Q: What does r2SCAN on r2SCAN+rVV10 geometries give for one HCl molecule in densified SiO₂ glass (at the migration bottleneck of one glass model, inside a ring with 10 Si and 10 O members, centred 2.08 Å from the nearest atom before gas insertion, tightest contact 1.97 Å from guest H to host O) (remark: not checked against measurements; the glass is a bond-switching model; for the intact gas, which may also react with the glass)?
A: The permeation activation energy EP (maximum along the most favorable pathway through the glass, measured from the free gas) is 1.96 eV and the diffusion barrier (highest point on the lowest-barrier path through the glass, relative to the lowest-energy site) is 2.10 eV.

Q: What does r2SCAN+rVV10 give for one H2 molecule in organosilicate glass (SiCOH) with one methyl group to three Si (modelled as Si30C10O55H30) (remark: not checked against measurements; the glass is a bond-switching model; in some cells the gas only turns or shifts at the saddle, or the top is approximate, as no saddle converged)?
A: The median permeation activation energy EP (5 cells, maximum along the most favorable pathway through the glass, measured from the free gas) is 0.15 eV, the median ZPE-corrected permeation barrier over 5 cells, from the free gas to the highest point of the easiest path through the amorphous network is 0.24 eV, the median diffusion barrier over 5 cells (highest point on the lowest-barrier path through the glass, relative to the lowest-energy site) is 0.26 eV and the ZPVE-corrected diffusion energy barrier (top of the easiest percolation path through the glass, lowest-energy site taken as zero, median over 5 cells) is 0.30 eV.

Q: What does r2SCAN on r2SCAN+rVV10 geometries give for one Kr atom in amorphous SiC:H dielectric whose H atomic fraction is 42% (represented by Si₄₀C₄₄H₆₀) (at the bottleneck of one simulation cell, centered 1.64 Å from the nearest atom of the unperturbed glass, shortest guest–host contact Kr···H 2.08 Å) (remark: not checked against measurements; the glass is a bond-switching model)?
A: The permeation activation energy EP (maximum along the most favorable pathway through the glass, measured from the free gas) is 2.23 eV and the diffusion barrier (highest point on the lowest-barrier path through the glass, relative to the lowest-energy site) is 1.72 eV.

Q: What does r2SCAN+rVV10 give for one HF molecule in Si₂₂C₂₂O₃₃H₆₆ supercell representing low-k OSG (SiCOH) with one terminal methyl per Si (at the bottleneck of one simulation cell, centered 1.2 Å from the nearest atom of the unperturbed glass, shortest guest–host contact H···O 1.58 Å) (remark: not checked against measurements; the glass is a bond-switching model; one of the path's saddles is unconfirmed, so the barrier may be too low; a lower path may be missing)?
A: The permeation activation energy EP (maximum along the most favorable pathway through the glass, measured from the free gas) is -0.23 eV, the diffusion barrier (highest point on the lowest-barrier path through the glass, relative to the lowest-energy site) is 0.33 eV and the zero-point energy (ZPE) correction to the energy barrier for permeation is 0.08 eV.

Task: estimate the r2SCAN+rVV10 result for one H2O molecule in F-doped silicon oxide (SiOF) with 7 at.% F (amorphous Si₃₆F₈O₆₈ model) (at the migration bottleneck of one glass model, inside a ring with 8 Si and 8 O members, centred 2.32 Å from the nearest atom before gas insertion, tightest contact 1.85 Å from guest H to host O) (remark: not checked against measurements; the glass is a bond-switching model).
Answer: permeation activation energy EP (maximum along the most favorable pathway through the glass, measured from the free gas) -0.15 eV, diffusion barrier (highest point on the lowest-barrier path through the glass, relative to the lowest-energy site) 0.39 eV and zero-point energy (ZPE) correction to the energy barrier for permeation 0.09 eV

Task: estimate the PBE0-D3(BJ) on r2SCAN+rVV10 geometries result for one CO2 molecule in amorphous SiOCN with 11% H (modelled as Si40O40N18C10H14) (at one cell's bottleneck, in a ring of 11 Si, 1 C, 3 N and 7 O atoms, centred 2.17 Å from the nearest atom of the undisturbed glass, closest contact C to H 2.32 Å) (remark: not checked against measurements; the glass is a bond-switching model; for the intact gas, which may also react with the glass).
Answer: permeation activation energy EP (maximum along the most favorable pathway through the glass, measured from the free gas) 0.03 eV and diffusion barrier (highest point on the lowest-barrier path through the glass, relative to the lowest-energy site) 0.52 eV

Q: What does r2SCAN+rVV10 give for one triplet O2 molecule in Si₂₇C₁₈O₄₅H₅₄ supercell representing low-k OSG (SiCOH) with 2 terminal methyls per 3 Si (at the bottleneck of one simulation cell, centered 1.9 Å from the nearest atom of the unperturbed glass, shortest guest–host contact O···H 2.31 Å) (remark: not checked against measurements; the glass is a bond-switching model; the search can miss sites where the gas takes an electron or reacts; the gas only turns or shifts at the saddle; the top is approximate, as no saddle converged)?
A: The permeation activation energy EP (maximum along the most favorable pathway through the glass, measured from the free gas) is 0.07 eV, the diffusion barrier (highest point on the lowest-barrier path through the glass, relative to the lowest-energy site) is 0.35 eV and the zero-point energy (ZPE) correction to the energy barrier for permeation is 0.03 eV.

Q: What does rev-vdW-DF2 on r2SCAN+rVV10 geometries give for one Xe atom in Si₃₂C₁₆O₄₈H₃₂ model of organosilicate glass (SiCOH) in which one bridge in four is CH₂ (remark: not checked against measurements; the glass is a bond-switching model)?
A: The median permeation activation energy EP (5 cells, maximum along the most favorable pathway through the glass, measured from the free gas) is 1.56 eV and the median diffusion barrier over 5 cells (highest point on the lowest-barrier path through the glass, relative to the lowest-energy site) is 1.70 eV.

Task: estimate the r2SCAN on r2SCAN+rVV10 geometries result for one NO molecule in phosphosilicate glass (P/Si molar ratio 0.125, simulated as Si₃₂P₄O₇₄) (at the migration bottleneck of one glass model, inside a ring with 9 Si, 1 P and 10 O members, centred 2.25 Å from the nearest atom before gas insertion, tightest contact 2.37 Å from guest N to host O) (remark: not checked against measurements; the glass is a bond-switching model; the search can miss sites where the gas takes an electron or reacts).
Answer: permeation activation energy EP (maximum along the most favorable pathway through the glass, measured from the free gas) 0.75 eV and diffusion barrier (highest point on the lowest-barrier path through the glass, relative to the lowest-energy site) 0.83 eV

Q: What does r2SCAN+rVV10 give for one Ar atom in amorphous Si4O5N2 (at one cell's bottleneck, in a ring of 7 Si, 3 N and 4 O atoms, centred 2.15 Å from the nearest atom of the undisturbed glass, closest contact Ar to O 2.57 Å) (remark: not checked against measurements; a learned potential made the glass)?
A: The permeation activation energy EP (maximum along the most favorable pathway through the glass, measured from the free gas) is 1.35 eV, the diffusion barrier (highest point on the lowest-barrier path through the glass, relative to the lowest-energy site) is 1.45 eV and the zero-point energy (ZPE) correction to the energy barrier for permeation is 0.03 eV.

Q: What does PBE0-D3(BJ) on r2SCAN+rVV10 geometries give for one H2O molecule in Si₂N₂O (amorphous) (at the migration bottleneck of one glass model, inside a ring with 7 Si, 5 N and 2 O members, centred 1.89 Å from the nearest atom before gas insertion, tightest contact 1.29 Å from guest H to host O) (remark: not checked against measurements; a learned potential made the glass; for the intact gas, which may also react with the glass)?
A: The permeation activation energy EP (maximum along the most favorable pathway through the glass, measured from the free gas) is 2.82 eV and the diffusion barrier (highest point on the lowest-barrier path through the glass, relative to the lowest-energy site) is 3.52 eV.

Task: estimate the rev-vdW-DF2 on r2SCAN+rVV10 geometries result for one CH4 molecule in hydrogenated amorphous silicon carbon nitride (SiCN:H) with 21 at.% H (model composition Si₄₆N₃₂C₂₆H₂₈) (at the bottleneck of one cell, ring of 8 Si, 4 C and 4 N atoms, centered 1.51 Å from the nearest atom of the unperturbed glass, shortest contact H–H 1.81 Å) (remark: not checked against measurements; the glass is a bond-switching model; for the intact gas, which may also react with the glass).
Answer: permeation activation energy EP (maximum along the most favorable pathway through the glass, measured from the free gas) 2.57 eV and diffusion barrier (highest point on the lowest-barrier path through the glass, relative to the lowest-energy site) 2.95 eV

Task: estimate the r2SCAN on r2SCAN+rVV10 geometries result for one H2 molecule in hydrogenated amorphous silicon carbon nitride (SiCN:H) with 39 at.% H (model composition Si₃₆N₂₂C₂₈H₅₄) (remark: not checked against measurements; the glass is a bond-switching model; in some cells what the saddle joins is unconfirmed, or the top is approximate, as no saddle converged).
Answer: median permeation activation energy EP (5 cells, maximum along the most favorable pathway through the glass, measured from the free gas) 0.22 eV and median diffusion barrier over 5 cells (highest point on the lowest-barrier path through the glass, relative to the lowest-energy site) 0.26 eV

Q: What does rev-vdW-DF2 on r2SCAN+rVV10 geometries give for one CO2 molecule in BPSG with an atomic ratio B:P:Si = 3:2:14 (modeled as Si₂₈B₆P₄O₇₅) (at the bottleneck in one glass model, encircled by 5 Si, 3 B, 1 P and 9 O atoms, centred 1.69 Å from the closest atom of the undistorted host, tightest contact 2.37 Å from guest C to host O) (remark: not checked against measurements; the glass is a bond-switching model)?
A: The permeation activation energy EP (maximum along the most favorable pathway through the glass, measured from the free gas) is 1.48 eV and the diffusion barrier (highest point on the lowest-barrier path through the glass, relative to the lowest-energy site) is 1.86 eV.

Q: What does rev-vdW-DF2 on r2SCAN+rVV10 geometries give for one Kr atom in amorphous Si₃₆O₇₅H₆ cell representing SiO₂ with one OH per six silicon atoms (at the migration bottleneck of one glass model, inside a ring with 12 Si and 12 O members, centred 2.28 Å from the nearest atom before gas insertion, tightest contact 2.83 Å from guest Kr to host O) (remark: not checked against measurements; the glass is a bond-switching model)?
A: The permeation activation energy EP (maximum along the most favorable pathway through the glass, measured from the free gas) is 0.75 eV and the diffusion barrier (highest point on the lowest-barrier path through the glass, relative to the lowest-energy site) is 1.09 eV.

Task: estimate the rev-vdW-DF2 on r2SCAN+rVV10 geometries result for one triplet O2 molecule in a-C:H network whose H atomic fraction is 36% (represented by C₉₆H₅₄) (passing through the 21-membered carbon ring at one cell's bottleneck, centered 1.44 Å from the nearest atom of the glass before gas insertion, closest approach O to H 1.94 Å) (remark: not checked against measurements; the glass is a bond-switching model; the search can miss sites where the gas takes an electron or reacts).
Answer: permeation activation energy EP (maximum along the most favorable pathway through the glass, measured from the free gas) 1.01 eV

Task: estimate the r2SCAN+rVV10 result for one CO molecule in a-SiBCN (8 at.% H, Si₂₈B₂₄N₅₄C₈H₁₀ supercell) (remark: not checked against measurements; the glass is a bond-switching model; for the intact gas, which may also react with the glass; may be too low, as a cell with no path isn't counted).
Answer: median permeation activation energy EP (4 cells, maximum along the most favorable pathway through the glass, measured from the free gas) 0.94 eV and median ZPE-corrected permeation barrier over 4 cells, from the free gas to the highest point of the easiest path through the amorphous network 0.99 eV

Task: estimate the PBE0-D3(BJ) on r2SCAN+rVV10 geometries result for one H2 molecule in Si₃N₄ (amorphous) (at the bottleneck of one simulation cell, centered 1.38 Å from the nearest atom of the unperturbed glass, shortest guest–host contact H···N 1.92 Å) (remark: not checked against measurements; a learned potential made the glass; for the intact gas, which may also react with the glass; the gas reacts beyond the saddle).
Answer: permeation activation energy EP (maximum along the most favorable pathway through the glass, measured from the free gas) 2.47 eV and diffusion barrier (highest point on the lowest-barrier path through the glass, relative to the lowest-energy site) 2.52 eV

Task: estimate the r2SCAN on r2SCAN+rVV10 geometries result for one triplet O2 molecule in Si₄₄N₆₂H₂₆ model of a-SiN:H with 20% hydrogen content (bottleneck of one cell, ring atoms: 9 Si and 9 N, center to nearest atom of unperturbed glass: 1.79 Å, shortest contact: 1.99 Å for O–H) (remark: not checked against measurements; the glass is a bond-switching model; the search can miss sites where the gas takes an electron or reacts; for the intact gas, which may also react with the glass).
Answer: permeation activation energy EP (maximum along the most favorable pathway through the glass, measured from the free gas) 0.99 eV and diffusion barrier (highest point on the lowest-barrier path through the glass, relative to the lowest-energy site) 1.12 eV

Q: What does r2SCAN on r2SCAN+rVV10 geometries give for one Ar atom in AlN (amorphous) (at the migration bottleneck of one glass model, inside a ring with 5 Al and 5 N members, centred 1.68 Å from the nearest atom before gas insertion, tightest contact 2.36 Å from guest Ar to host N) (remark: not checked against measurements; a learned potential made the glass; bonds of the glass change; a lower path may be missing)?
A: The permeation activation energy EP (maximum along the most favorable pathway through the glass, measured from the free gas) is 7.75 eV and the diffusion barrier (highest point on the lowest-barrier path through the glass, relative to the lowest-energy site) is 4.10 eV.

Q: What does r2SCAN on r2SCAN+rVV10 geometries give for one H2O molecule in amorphous Al2SiO5 (at one cell's bottleneck, centred 1.8 Å from the nearest atom of the undisturbed glass, closest contact H to O 1.56 Å) (remark: not checked against measurements; a learned potential made the glass; bonds of the glass change; for the intact gas, which may also react with the glass)?
A: The permeation activation energy EP (maximum along the most favorable pathway through the glass, measured from the free gas) is 0.96 eV and the diffusion barrier (highest point on the lowest-barrier path through the glass, relative to the lowest-energy site) is 2.46 eV.